Simulation summary

At the ωB97M-V level, the gas-phase reaction IrCl3 + H2 → IrHCl2 + HCl (remark: not checked against measurements; oxidative addition wasn't searched) shows an enthalpy of activation at 298 K (one step, relative to separated reactants) of 33.1 kJ mol⁻¹, a single-step Gibbs energy of the transition state relative to separated reactants at 298 K and 1 bar of 64 kJ mol⁻¹, a single-step Gibbs energy of the transition state relative to separated reactants at 500 K and 1 bar of 86 kJ mol⁻¹, a single-step Gibbs energy of the transition state relative to separated reactants at 700 K and 1 bar of 108 kJ mol⁻¹ and an activation entropy at 298 K and 1 bar for a single step, relative to separated reactants of -104 J/(mol K).
According to ωB97M-V//ωB97X-D3(BJ), the gas-phase abstraction Ru(cymene)(chd) + H → Ru(cyclo[C(CH(CH3)2)CHCHC(CH2)CHCH])(chd) + H2 (chd: 1,3-cyclohexadiene, cymene: p-cymene) (remark: this method missed its lab check on activation energies) has an activation enthalpy at 298 K relative to the separated reactants on the doublet surface of 27.0 kJ mol⁻¹.
According to ωB97M-V//ωB97X-D3(BJ), gas-phase protolytic ligand exchange between WCl6 and HN(CH3)2 forming W(N(CH3)2)Cl5 and HCl (remark: this method missed its lab check on activation energies) has a ΔH‡(298 K) relative to separated reactants on the singlet surface of 65.2 kJ mol⁻¹.
According to ωB97M-V//ωB97X-D3(BJ), the homogeneous gas reaction Zn(C2H5)2 + H → Zn(C2H4)(C2H5) + H2 (abstraction by H) (remark: this method missed its lab check on activation energies) has an activation enthalpy at 298 K relative to the separated reactants on the doublet surface of 23.6 kJ mol⁻¹.
At the PW6B95-D3(BJ)//ωB97X-D3(BJ) level, the gas-phase ligand exchange TaF5 + SiH2Cl2 → TaHF4 + SiHCl2F (remark: not checked against measurements) shows a ΔH‡(298 K) relative to separated reactants on the singlet surface of 55.7 kJ mol⁻¹.
At the CCSD(T)//ωB97X-D3(BJ) level, the gas-phase abstraction AlH(CH3)2 + H → AlH(CH2)(CH3) + H2 (remark: the same calculation in ωB97M-V missed its lab check on activation energies) shows an activation enthalpy at 298 K relative to the separated reactants on the doublet surface of 28.9 kJ mol⁻¹.
According to r2SCAN-D4//ωB97X-D3(BJ), the gas-phase ligand exchange SiH2Cl2 + SiH3N(CH3)2 → SiHCl2N(CH3)2 + SiH4 (remark: not checked against measurements; part of the path wasn't followed, so the barrier may be higher) has a ΔH‡(298 K) relative to separated reactants on the singlet surface of 61.5 kJ mol⁻¹.
According to ωB97M(2)//PBE0-D3(BJ), the gas-phase reaction SiH3(NEt2) + HF → SiH2F(NEt2) + H2 (remark: not checked against measurements; the barrier from the reactants' complex may be much higher) has an enthalpy of activation at 298 K (one step, relative to separated reactants) of 99.6 kJ mol⁻¹.
According to PBE0-D3(BJ), the gas-phase reaction GeH3(NEt2) → GeH2 + HNEt2 (remark: not checked against measurements) has a ΔH^‡(298 K), single step of 201.7 kJ mol⁻¹ and a one-step activation entropy at 298 K and 1 bar of 0 J/(mol K).
According to CCSD(T)//PBE0-D3(BJ), the gas-phase reaction GaMe2(OiPr) + NH3 → GaMe2(NH2) + iPrOH (remark: not checked against measurements; the saddle lies below the separated products; the reactants first form a complex; the barrier from the reactants' complex may be much higher) has an enthalpy of activation at 298 K (one step, relative to separated reactants) of -17.3 kJ mol⁻¹.
According to CCSD(T)//ωB97X-D3(BJ), the gas-phase conversion of MoCl4 to Mo(CH3O)Cl3 via protonolysis by CH3OH with release of HCl (remark: the same calculation in ωB97M-V missed its lab check on activation energies; the saddle lies below the separated products; its basis overbinds saddles with such heavy atoms, so the barrier is probably too low) has an activation enthalpy at 298 K relative to the separated reactants on the triplet surface of -5.2 kJ mol⁻¹.
At the ωB97M(2)//PBE0-D3(BJ) level, the gas-phase reaction GaCl2(NiPr2) → GaHCl2 + iPrN=CMe2 (remark: not checked against measurements) shows a ΔH^‡(298 K), single step of 148.1 kJ mol⁻¹.
At the PBE0-D3(BJ) level, the gas-phase reaction Si(CH3)3(N(C(CH3)(NCH3))(CH3)) → Si(CH2)(CH3)(N(C(CH3)(NCH3))(CH3)) + CH4 (remark: the same calculation in ωB97M-V missed its lab check on main-group barriers) shows a ΔH‡_298 (single step) of 307.9 kJ mol⁻¹ and a ΔS‡(298 K, 1 bar), single step of 2 J/(mol K).
At the ωB97M-V//ωB97X-D3(BJ) level, the gas-phase oxidative addition Rh(CH2CHCH2)(CO)2 + SiH2Cl2 → RhH(CH2CHCH2)(SiHCl2)(CO)2 (remark: this method missed its lab check on activation energies; part of the path wasn't followed, so the barrier may be higher; a lower saddle may exist) shows a ΔH‡(298 K) relative to separated reactants on the singlet surface of -1.4 kJ mol⁻¹.
According to r2SCAN-D4//ωB97X-D3(BJ), the gas-phase reaction Al(CH3)3 + Si(OH)(NH2)3 → Al(OSi(NH2)3)(CH3)2 + CH4 (second reactant: a molecular model of a silanol on nitride; surface modeled: silicon nitride) (remark: not checked against measurements) has a ΔH‡(298 K) relative to separated reactants on the singlet surface of -49.6 kJ mol⁻¹.
At the PW6B95-D3(BJ)//ωB97X-D3(BJ) level, the gas-phase reaction RuCp2 + Si(OH)(NH2)3 → Ru(OSi(NH2)3)Cp + CpH (second reactant: a molecular model of a silanol on nitride; surface modeled: silicon nitride) (remark: not checked against measurements; the saddle lies below the separated products; another of the model's groups binds in the highest saddle, which may lie too low; part of the path wasn't followed, so the barrier may be higher) shows a ΔH‡(298 K) relative to separated reactants on the singlet surface of 174.9 kJ mol⁻¹.